When the 197Au Mössbauer parameters of Ba₃AuAs [C2/m, monoclinic] is calculated with r2SCAN+rVV10, the quadrupole splitting ΔE_Q of Au is 1.37 mm/s, the principal EFG component V_zz at the Au site is 13.0 ×10²¹ V/m² and the quadrupole asymmetry parameter for gold is 0.01.
We ran r²SCAN on the 197Au Mössbauer spectrum of AgAuZn2 [P4/mmm] and found that its quadrupole splitting ΔE_Q of Au is 0.75 mm/s, its principal EFG component V_zz at the Au site is 7.10 ×10²¹ V/m² and its quadrupole asymmetry parameter for gold is 0.00.